r2SCAN predicts that monoclinic ordered SrHgIn0.5Ga2.5 (space group C2, monoclinic) has a Hg-site bond length averaged over the 5 nearest neighbours of 2.775 Å.